Q: What does DFT-LDA give for Au2Ni3Ti (space group Cmmm, orthorhombic) (remark: doubtful: it includes the strain energy of another functional's geometry)?
A: The formation energy is -0.28 eV per atom.

Task: estimate the mTASK result for WTl6O12 (space group R-3, rhombohedral) (strained +6.75% in shear between [11-20] and [0001]).
Answer: photon energy at which the absorption coefficient reaches 10 μm⁻¹ 2.711 eV, R(589 nm) 20.81 %, refractive index at 589 nm 2.661, k (589 nm) 0.197, refractive index at 193 nm 1.546 and k (193 nm) 1.271

Task: estimate the sX-LDA result for NiCs2BrCl5 (space group I4mm, tetragonal) (remark: doubtful: the cell may not be fully relaxed).
Answer: m_e* 1.08 m0

Q: What does GGA-PBEsol give for Ga2YAg3Se6 (space group I-4, tetragonal)?
A: The formation energy is -0.60 eV per atom.

Task: estimate the GLLB-SC result for BiCa8PTe4Br2 (space group C222, orthorhombic).
Answer: computed band gap 2.07 eV

Task: estimate the GGA-PBEsol result for Ga5CoFe4 (space group P4/mmm, tetragonal).
Answer: net spin moment 0.25 μB per atom

Q: What does r2SCAN+D4 give for C7H5NO5 (space group P-1, triclinic)?
A: The formation energy is -0.45 eV per atom.

Task: estimate the HSE12s result for Cr3Nb3C2N4 (space group P3m1, trigonal).
Answer: net spin moment 0.62 μB per atom

Q: What does optB86b-vdW give for Ni3Pd3Co4 (space group P3m1, trigonal) (remark: doubtful: it includes the strain energy of another functional's geometry)?
A: The formation energy is 0.09 eV per atom.

Task: estimate the HSE06 hybrid DFT result for TiSi3TaC5 (space group P3m1).
Answer: computed band gap 0.00 eV

Task: estimate the LDA+U result for Ca2HgO3 (space group P-3m1) (remark: doubtful).
Answer: hole conductivity effective mass (directional harmonic mean) 0.760 m0

Q: What does GGA-PBEsol give for LuHOSe (space group P21/m)?
A: The V/N is 15.5 Å^3/atom.

Q: What does r2SCAN meta-GGA give for YLuAu6 (space group Pmm2)?
A: The V/N is 19.4 Å^3/atom.

Task: estimate the HSE06 hybrid DFT result for Mg3CdS3Te (space group R3m, rhombohedral).
Answer: computed band gap 2.51 eV

Q: What does HSE06 hybrid DFT give for PdNiMg2O6 (space group R3, rhombohedral)?
A: The V/N is 9.8 Å^3/atom.

Task: estimate the SevenNet-l3i5 (machine-learned potential) result for AuYOS (space group Cmme, orthorhombic) (remark: without LO-TO splitting).
Answer: highest Γ-point phonon frequency 484 cm⁻¹

Q: What does r2SCAN meta-GGA give for Au4Y4SiGe3 (space group Cm, monoclinic) (ε_biax = +2.4% in the (010) plane)?
A: The V/N is 21.4 Å^3/atom.

Task: estimate the HSE06+D3(BJ) result for C5H11NO2 (space group P21/c, monoclinic) (at 2 gigapascals) (remark: doubtful).
Answer: hole conductivity effective mass (directional harmonic mean) 3.940 m0

Q: What does PET-MAD-S 1.6 (machine-learned potential) give for MgY3Rh3Zn2 (space group Amm2) (remark: without LO-TO splitting)?
A: The highest Γ-point phonon frequency is 276 cm⁻¹.

Q: What does GGA-PBEsol give for MnCo5Ga6 (space group Immm)?
A: The V/N is 11.6 Å^3/atom.

Q: What does SevenNet-0 (machine-learned potential) give for ZnCe3N (space group P4/mmm, tetragonal) (remark: doubtful: it relaxed to a cell whose proportions differ from the given one's by over 8%)?
A: The formation energy is -0.67 eV per atom.

Task: estimate the GGA-PBEsol result for PtRhV4 (space group F-43m, cubic) (ε_biax = +3.6% in the (001) plane).
Answer: V/N 13.6 Å^3/atom

Q: What does MACE-MPA-0 (machine-learned potential) give for Ta4Ti (space group Fmmm, orthorhombic)?
A: The min. optical phonon freq. at Γ (imag. as negative) is -42.37 cm⁻¹.

Q: What does r2SCAN meta-GGA give for Cr2W4NbZrN4 (space group I4mm, tetragonal) (uniaxially strained by +2.4% along [001], zero transverse strain)?
A: The DOS within ~0.4 eV of E_F is 0.362 states/eV per atom and the uniaxial stress (+ tensile, − compressive) is 10.89 GPa.

Q: What does GGA-PBEsol give for AuBa2P (space group R3m, rhombohedral)?
A: The min. optical phonon freq. at Γ (imag. as negative) is 53.68 cm⁻¹.

Task: estimate the HSE06 hybrid DFT result for GaAlSr6O2 (space group P4/mmm, tetragonal) (P4/mmm-ordered, unlike-pair fraction 33%) (remark: doubtful: it includes the strain energy of another functional's geometry).
Answer: energy relative to the ordered Fm-3m structure -0.181 meV per atom

Q: What does HSE06+D3(BJ) give for Sn3TaS8 (space group P-3m1, trigonal) (ε_biax = -1% in the (0001) plane)?
A: The computed band gap is 0.00 eV.

Task: estimate the HSE12 result for Co3PdGeSi3 (space group R3, rhombohedral) (at 20 gigapascals).
Answer: DOS within ~0.2 eV of E_F 0.251 states/eV per atom

Q: What does GGA-PBEsol give for GaAlNb2 (space group C2/c, monoclinic)?
A: The computed band gap is 0.00 eV.

Task: estimate the HSE06 hybrid DFT result for CdZnTe2 (space group Pna21) (-3.6% uniaxial strain along [001], other dimensions held).
Answer: computed band gap 2.00 eV

Task: estimate the r2SCAN meta-GGA result for MAX-phase AlTi2N.
Answer: V/N 13.1 Å^3/atom

Q: What does GFN1-xTB (tight binding) give for Pd7Ta (space group Fm-3m, cubic)?
A: The V/N is 15.2 Å^3/atom.